Dy2 O3 (space group Ia-3), substitutional Rh impurity at the Dy site, on the 8a site with 6 O neighbours at a mean 2.28 Å, with the pure elements as reservoirs by rev-vdW-DF2 with HSE06 band edges (remark: the guest's 4f shell is frozen; not checked against measurements) → formation energy with Fermi level in mid gap 8.06 eV, most stable charge with Fermi level in mid gap 0.00 e
MgZn7Se8 (space group F-43m), Ge on Zn's site, an ordered alloy, on the 4b site with 4 Se neighbours at a mean 2.47 Å, with the pure elements as reservoirs by rev-vdW-DF2 with HSE06 band edges (remark: not checked against measurements) → formation energy with Fermi level in mid gap 1.88 eV, most stable charge with Fermi level in mid gap 0.00 e
ordered AlSb0.125As0.875 (space group F-43m, No. 216), B_Al center, ordered alloy, 16e, first shell of 3 As and 1 Sb at 2.49 Å on average, atoms exchanged with elemental reservoirs by r2SCAN with HSE06 band edges (remark: not checked against measurements) → formation energy with Fermi level in mid gap 1.94 eV, most stable charge with Fermi level in mid gap 0.00 e
ordered Mg0.5Zn0.5O (space group Pmc21, No. 26), Na_Zn center, ordered structure, atoms exchanged with the bulk elements by r2SCAN with HSE06 band edges (remark: not checked against measurements) → formation energy with Fermi level in mid gap 1.60 eV, most stable charge with Fermi level in mid gap -1 e
ordered Ga0.875Al0.125As (space group F-43m, No. 216), Gd_Ga center, ordered alloy, 24g, 4 As first neighbours averaging 2.46 Å, elemental-reservoir limit with zero chemical potential offsets by r2SCAN with HSE06 band edges (remark: the guest's 4f shell is frozen; not checked against measurements) → formation energy with Fermi level in mid gap -0.29 eV, most stable charge with Fermi level in mid gap 0.00 e
ordered Hf0.5Zr0.5O2 (space group Cmmm, No. 65), Sc_Zr center, using elemental reference phases for the atomic chemical potentials by DFT-HSE06 (remark: a hybrid suits this metal reservoir poorly; not checked against measurements) → formation energy with Fermi level in mid gap 0.60 eV, most stable charge with Fermi level in mid gap -1 e, formation energy with Fermi level at valence band top (charge +1) 2.35 eV, formation energy with Fermi level at valence band top (charge -1) 3.28 eV
ordered Mg0.25Zn0.75Se (space group P-43m, No. 215), Ag_Zn center, ordered structure, atoms exchanged with the bulk elements by rev-vdW-DF2 with HSE06 band edges (remark: not checked against measurements) → formation energy with Fermi level in mid gap 1.77 eV, most stable charge with Fermi level in mid gap -1 e
ferroelectric lithium tantalate, W_Li center, using elemental reference phases for the atomic chemical potentials by DFT-HSE06 (remark: an unsure finite-size correction; a hybrid suits this metal reservoir poorly; not checked against measurements) → formation energy with Fermi level in mid gap -0.06 eV
orthorhombic lead zirconium oxide, Ga_Zr center, using elemental reference phases for the atomic chemical potentials by DFT-HSE06 (remark: a hybrid suits this metal reservoir poorly; not checked against measurements) → formation energy with Fermi level in mid gap 5.53 eV, most stable charge with Fermi level in mid gap -1 e, formation energy with Fermi level at valence band top (charge -1) 7.49 eV
α-bismuth triselenide, Ar_i center, using elemental reference phases for the atomic chemical potentials by DFT-HSE06 (remark: a lower state may be missing; not checked against measurements) → formation energy with Fermi level in mid gap 2.34 eV, most stable charge with Fermi level in mid gap 0.00 e, formation energy with Fermi level at valence band top (charge 0) 2.34 eV
InAlP2 (space group P-4m2), Re on Al's site, in the growth that favours it most, with chemical potentials relative to the elements of -0.13 eV for Re and -0.83 eV for Al by r2SCAN with HSE06 band edges (remark: not checked against measurements) → formation energy with Fermi level in mid gap 2.48 eV
ordered Mg0.5Zn0.5Se (space group P-4m2, No. 115), Be_Mg center, ordered structure, atoms exchanged with the bulk elements by DFT-HSE06 (remark: not checked against measurements) → formation energy with Fermi level in mid gap 1.06 eV, most stable charge with Fermi level in mid gap 0.00 e, formation energy with Fermi level at valence band top (charge 0) 1.06 eV